Calculated properties

- NbWTe4 (P-6m2): LDA near-Fermi-level density of states (DOS, window half-width ≈ 0.4 eV) 0.469 states/eV per atom
- Hf2CN (Pm), V substituting for Hf (site 1 of 6), 16.7% V: r2SCAN near-Fermi-level density of states (DOS, window half-width ≈ 0.4 eV) 0.301 states/eV per atom
- ThNiIn (P31m, no. 157), Al-on-In substitution (AlIn), 1 in every 9 substituted: r2SCAN near-Fermi-level density of states (DOS, window half-width ≈ 0.4 eV) 0.562 states/eV per atom
- Co$_{2}$NiSi$_{6}$ (P$\bar{3}$m1, no. 164): rSCAN near-Fermi-level density of states (DOS, window half-width ≈ 0.4 eV) 0.213 states/eV per atom